Simulation summary

compound	case	method	remark	result
SiF4* → SiF3* + F* on Si-terminated tetragonal WSi2(112) with 14.5 preadsorbed Si atoms/nm²	supercell area of 1.24 nm²	harmonic transition-state theory on optB88-vdW//rev-vdW-DF2	the same calculation in rev-vdW-DF2 missed its lab check on clean surfaces' barriers; an adsorbed state may be short-lived; the barrier may be far too high, as the path may not begin at the reactant's lowest pose; the search may have missed a lower arrangement of the layer; DFT didn't follow the whole path	log10 of the forward rate constant in s⁻¹ (200 °C) 4.6; log10 of the forward rate constant in s⁻¹ (300 °C) 5.8; log10 of the forward rate constant in s⁻¹ (400 °C) 6.7
the reaction HCHO* → HCO* + H* on Ru(0001) precovered with 11.8 F per nm²	1.02 nm² cell	harmonic transition-state theory on r2SCAN+rVV10//rev-vdW-DF2	the same calculation in rev-vdW-DF2 missed its lab check on clean surfaces' barriers; the barrier may be far too high, as the path may not begin at the reactant's lowest pose	log10 of the forward rate constant in s⁻¹ (200 °C) 2.4; log10 of the forward rate constant in s⁻¹ (300 °C) 4.3; log10 of the forward rate constant in s⁻¹ (400 °C) 5.7; log10 of the backward rate constant in s⁻¹ (300 °C, per site at unit coverages) 11.5
reaction Co(acac)2* → Co(acac)* + acac* on Co/Si-terminated CoSi(100) precovered with 10.2 H per nm²	1.56 nm² cell, acac: acetylacetonate	harmonic transition-state theory on rev-vdW-DF2	this method missed its lab check on clean surfaces' barriers; DFT didn't follow the whole path; may be too fast, as any rise to the separated fragments isn't counted	log10 of the forward rate constant in s⁻¹ (200 °C) -1.7; log10 of the forward rate constant in s⁻¹ (300 °C) 1.2; log10 of the forward rate constant in s⁻¹ (400 °C) 3.2; log10 of the reaction probability per collision from the gas (300 °C, if the layer doesn't block it) -5.0
reaction Zr(CH3C(CH2)CH3)Cl3* → ZrCl3* + CH3C(CH2)CH3* on Al-terminated D023-ZrAl3(110)	-	harmonic transition-state theory on optB88-vdW//rev-vdW-DF2	the same calculation in rev-vdW-DF2 missed its lab check on barriers	log10 of the forward rate constant in s⁻¹ (200 °C) 1.1; log10 of the forward rate constant in s⁻¹ (300 °C) 3.3; log10 of the forward rate constant in s⁻¹ (400 °C) 4.9; log10 of the backward rate constant in s⁻¹ (300 °C, per site at unit coverages) 6.4
SiH3OCH3* scission to SiH2OCH3* + H* on Si-terminated ZrSi2 (021) (axis convention c < a < b)	-	harmonic transition-state theory on optB88-vdW//rev-vdW-DF2	the same calculation in rev-vdW-DF2 missed its lab check on barriers	log10 of the forward rate constant in s⁻¹ (200 °C) 11.6; log10 of the forward rate constant in s⁻¹ (300 °C) 12.0; log10 of the forward rate constant in s⁻¹ (400 °C) 12.3; log10 of the backward rate constant in s⁻¹ (300 °C, per site at unit coverages) 0.9; log10 of the reaction probability per collision from the gas (300 °C) -0.2
CH2CHCHC* dissociation to CHCHCHC* + H* at the (100) surface of rhodium	-	harmonic transition-state theory on r2SCAN+rVV10//rev-vdW-DF2	the same calculation in rev-vdW-DF2 missed its lab check on barriers	log10 of the forward rate constant in s⁻¹ (200 °C) 10.4; log10 of the forward rate constant in s⁻¹ (300 °C) 10.9; log10 of the forward rate constant in s⁻¹ (400 °C) 11.2; log10 of the backward rate constant in s⁻¹ (300 °C, per site at unit coverages) 7.8
reaction Al(CH3CH(CH2)CH3)(acac)* → Al(CH3CH(CH2)CH3)* + acac* on Al-terminated Ni2Al3(10-11)	acac: acetylacetonate	harmonic transition-state theory on optB88-vdW//rev-vdW-DF2	the same calculation in rev-vdW-DF2 missed its lab check on barriers	log10 of the forward rate constant in s⁻¹ (200 °C) -2.0; log10 of the forward rate constant in s⁻¹ (300 °C) 0.8; log10 of the forward rate constant in s⁻¹ (400 °C) 2.8; log10 of the backward rate constant in s⁻¹ (300 °C, per site at unit coverages) 2.8
the reaction PF3* → PF2* + F* on Pt(111)	-	harmonic transition-state theory on optB88-vdW//rev-vdW-DF2	the same calculation in rev-vdW-DF2 missed its lab check on barriers	log10 of the forward rate constant in s⁻¹ (200 °C) -1.6; log10 of the forward rate constant in s⁻¹ (300 °C) 0.9; log10 of the forward rate constant in s⁻¹ (400 °C) 2.7; log10 of the backward rate constant in s⁻¹ (300 °C, per site at unit coverages) 9.6; log10 of the reaction probability per collision from the gas (300 °C) -1.4
the reaction Ru(dmbd)(CO)3* → Ru(CH3C(CH2)C(CH2)CH2)(CO)3* + H* on Al-terminated RuAl(100) precovered with 16.1 H per nm²	1.61 nm² cell, dmbd: 2,3-dimethylbutadiene	harmonic transition-state theory on r2SCAN+rVV10//rev-vdW-DF2	the same calculation in rev-vdW-DF2 missed its lab check on clean surfaces' barriers; may be too fast, as any rise to the separated fragments isn't counted	log10 of the forward rate constant in s⁻¹ (200 °C) 2.3; log10 of the forward rate constant in s⁻¹ (300 °C) 4.1; log10 of the forward rate constant in s⁻¹ (400 °C) 5.4; log10 of the reaction probability per collision from the gas (300 °C, if the layer doesn't block it) 0.0
the reaction hfac* + O* → CF3C(O)CC(CF3)O* + OH* on Ir(100)	hfac: hexafluoroacetylacetonate	harmonic transition-state theory on r2SCAN+rVV10//rev-vdW-DF2	the same calculation in rev-vdW-DF2 missed its lab check on barriers; the barrier may be too low, as DFT didn't follow the whole path	log10 of the forward rate constant in s⁻¹ (200 °C, per site at unit coverages) 3.9; log10 of the forward rate constant in s⁻¹ (300 °C, per site at unit coverages) 5.5; log10 of the forward rate constant in s⁻¹ (400 °C, per site at unit coverages) 6.6; log10 of the backward rate constant in s⁻¹ (300 °C, per site at unit coverages) 1.7
CHCHCCHC* → CHCCHC* + CH* on the Si-terminated HfSi(210) surface (b < c < a)	-	harmonic transition-state theory on RPBE//rev-vdW-DF2	-	log10 of the forward rate constant in s⁻¹ (200 °C) -3.3; log10 of the forward rate constant in s⁻¹ (300 °C) -0.3; log10 of the forward rate constant in s⁻¹ (400 °C) 1.8; log10 of the backward rate constant in s⁻¹ (300 °C, per site at unit coverages) 4.6
reaction Sc(Me-amd)Cp2* → Sc(CH3NC(CH3)NCH2)Cp2* + H* on Al/Sc-terminated Al3Sc(111) precovered with 10.3 Sc per nm²	2.03 nm² cell, Me-amd: N,N'-dimethylacetamidinate	harmonic transition-state theory on optB88-vdW//rev-vdW-DF2	the same calculation in rev-vdW-DF2 missed its lab check on clean surfaces' barriers; the program warned about an electronic state; an adsorbate's ring lies on the surface, and has nearly left its metal; an adsorbed state may be short-lived; it may split as it lands; may be too fast, as any rise to the separated fragments isn't counted; further bonds break past the saddle	log10 of the forward rate constant in s⁻¹ (200 °C) 11.8; log10 of the forward rate constant in s⁻¹ (300 °C) 12.0; log10 of the forward rate constant in s⁻¹ (400 °C) 12.1
the reaction SiH3Cl* → SiH3* + Cl* on Si-terminated C54-TiSi2(111) precovered with 5.9 I per nm²	1.36 nm² cell	harmonic transition-state theory on rev-vdW-DF2	this method missed its lab check on clean surfaces' barriers; the layer has a lower arrangement that the search missed; the surface itself rearranges; the path may rise further; only an estimate, as no saddle converged	log10 of the forward rate constant in s⁻¹ (200 °C) 5.1; log10 of the forward rate constant in s⁻¹ (300 °C) 6.1; log10 of the forward rate constant in s⁻¹ (400 °C) 6.8; log10 of the reaction probability per collision from the gas (300 °C, if the layer doesn't block it) -6.3
loss of one H atom from adsorbed C2H6 to the surface, forming C2H5* and H*, on Al-terminated NiAl(100)	-	harmonic transition-state theory on RPBE//rev-vdW-DF2	-	log10 of the forward rate constant in s⁻¹ (200 °C) -0.1; log10 of the forward rate constant in s⁻¹ (300 °C) 1.8; log10 of the forward rate constant in s⁻¹ (400 °C) 3.1; log10 of the backward rate constant in s⁻¹ (300 °C, per site at unit coverages) -0.3; log10 of the reaction probability per collision from the gas (300 °C) -12.6
the reaction SiH2Cl2* → SiH2Cl* + Cl* on Si-terminated NiSi2(111) precovered with 5.2 CH2CHCH2 per nm²	1.15 nm² cell	harmonic transition-state theory on RPBE//rev-vdW-DF2	the surface itself rearranges; the layer has a lower arrangement that the search missed; the layer rearranges into a higher form than its reference, and a lower one may exist; the search may have missed a lower arrangement of the layer; the barrier may be too low, as DFT didn't follow the whole path; the reactant is unbound in this method, so this means little	log10 of the forward rate constant in s⁻¹ (200 °C) -9.0; log10 of the forward rate constant in s⁻¹ (300 °C) -5.1; log10 of the forward rate constant in s⁻¹ (400 °C) -2.4
the reaction MoNBr2* → MoBr2* + N* on Mo/N-terminated β-Mo2N(001)	-	harmonic transition-state theory on r2SCAN+rVV10//rev-vdW-DF2	the same calculation in rev-vdW-DF2 missed its lab check on barriers; a lower path, on which other bonds change too, may exist; a much lower path may exist	log10 of the forward rate constant in s⁻¹ (200 °C) -0.5; log10 of the forward rate constant in s⁻¹ (300 °C) 1.9; log10 of the forward rate constant in s⁻¹ (400 °C) 3.6; log10 of the backward rate constant in s⁻¹ (300 °C, per site at unit coverages) 1.4
surface reaction HfNI2_ads → HfNI_ads + I_ads on HfN(100), Hf/N termination	-	harmonic transition-state theory on optB88-vdW//rev-vdW-DF2	the same calculation in rev-vdW-DF2 missed its lab check on barriers	log10 of the forward rate constant in s⁻¹ (200 °C) 5.7; log10 of the forward rate constant in s⁻¹ (300 °C) 6.9; log10 of the forward rate constant in s⁻¹ (400 °C) 7.8; log10 of the backward rate constant in s⁻¹ (300 °C, per site at unit coverages) 9.2
the reaction SiH2Cl2* → SiH2Cl* + Cl* on Ni/Si-terminated NiSi(111) precovered with 1.9 Me-amd per nm²	1.54 nm² cell, Me-amd: N,N'-dimethylacetamidinate	harmonic transition-state theory on optB88-vdW//rev-vdW-DF2	the same calculation in rev-vdW-DF2 missed its lab check on clean surfaces' barriers; an adsorbed state may be short-lived; the search may have missed a lower arrangement of the layer; getting through the layer probably has a higher barrier; an earlier saddle may be higher	log10 of the forward rate constant in s⁻¹ (200 °C) 11.6; log10 of the forward rate constant in s⁻¹ (300 °C) 11.6; log10 of the forward rate constant in s⁻¹ (400 °C) 11.5
(CH3)2NNH2* → CH3N(CH2)NH2* + H* on Mo(110) already carrying 5.3 × 10¹⁴ Br adatoms/cm²	supercell area of 1.12 nm²	harmonic transition-state theory on optB88-vdW//rev-vdW-DF2	the same calculation in rev-vdW-DF2 missed its lab check on clean surfaces' barriers; may be too fast, as any rise to the separated fragments isn't counted	log10 of the forward rate constant in s⁻¹ (200 °C) 7.6; log10 of the forward rate constant in s⁻¹ (300 °C) 8.5; log10 of the forward rate constant in s⁻¹ (400 °C) 9.1
reaction Si(CH3)2(N(C(CH3)(NCH(CH3)2))(CH(CH3)2))* → iPr-amd* + Si(CH3)2* on Co(0001)	iPr-amd: N,N'-diisopropylacetamidinate	harmonic transition-state theory on r2SCAN+rVV10//rev-vdW-DF2	the same calculation in rev-vdW-DF2 missed its lab check on barriers; its magnetic state may differ from rev-vdW-DF2's	log10 of the forward rate constant in s⁻¹ (200 °C) 5.9; log10 of the forward rate constant in s⁻¹ (300 °C) 7.2; log10 of the forward rate constant in s⁻¹ (400 °C) 8.1; log10 of the backward rate constant in s⁻¹ (300 °C, per site at unit coverages) 2.4
the reaction Zn(C2H5)2Cl* → Zn(C2H5)2* + Cl* on W(110)	-	harmonic transition-state theory on RPBE//rev-vdW-DF2	a bond is so stretched that an adsorbate may be little more than its pieces; no saddle, as the path falls straight to the products	log10 of the forward rate constant in s⁻¹ (200 °C) 13.0; log10 of the forward rate constant in s⁻¹ (300 °C) 12.9; log10 of the forward rate constant in s⁻¹ (400 °C) 12.8
the reaction Ta(CH3)* → Ta(CH2)* + H* on N-terminated ε-TaN(10-11)	-	harmonic transition-state theory on RPBE//rev-vdW-DF2	-	log10 of the forward rate constant in s⁻¹ (200 °C) 4.8; log10 of the forward rate constant in s⁻¹ (300 °C) 5.9; log10 of the forward rate constant in s⁻¹ (400 °C) 6.7; log10 of the backward rate constant in s⁻¹ (300 °C, per site at unit coverages) 4.7
the reaction AlH2(CH3)* → AlH2* + CH3* on Al/Cu-terminated θ-CuAl2(101)	-	harmonic transition-state theory on r2SCAN+rVV10//rev-vdW-DF2	the same calculation in rev-vdW-DF2 missed its lab check on barriers	log10 of the forward rate constant in s⁻¹ (200 °C) 8.3; log10 of the forward rate constant in s⁻¹ (300 °C) 9.1; log10 of the forward rate constant in s⁻¹ (400 °C) 9.6; log10 of the backward rate constant in s⁻¹ (300 °C, per site at unit coverages) 9.8; log10 of the reaction probability per collision from the gas (300 °C) 0.0
reaction Ir(Me-amd)(CO)* → Ir(Me-amd)* + CO* on Si-terminated IrSi(011) (axes b < a < c) precovered with 15.3 Si per nm²	1.57 nm² cell, Me-amd: N,N'-dimethylacetamidinate	harmonic transition-state theory on optB88-vdW//rev-vdW-DF2	the same calculation in rev-vdW-DF2 missed its lab check on clean surfaces' barriers; the surface itself rearranges; the layer is metastable	log10 of the forward rate constant in s⁻¹ (200 °C) 4.6; log10 of the forward rate constant in s⁻¹ (300 °C) 6.2; log10 of the forward rate constant in s⁻¹ (400 °C) 7.4
Si3H8* → SiH3SiHSiH3* + H* on the Ni-terminated (100) surface of δ-Ni2Si (b < a < c setting) with 2.9 PF3/nm² preadsorbed	supercell area of 1.05 nm²	harmonic transition-state theory on r2SCAN+rVV10//rev-vdW-DF2	the same calculation in rev-vdW-DF2 missed its lab check on clean surfaces' barriers; the layer rearranges into a higher form than its reference, and a lower one may exist; an adsorbate has partly split; it may split as it lands	log10 of the forward rate constant in s⁻¹ (200 °C) 12.7; log10 of the forward rate constant in s⁻¹ (300 °C) 12.8; log10 of the forward rate constant in s⁻¹ (400 °C) 12.9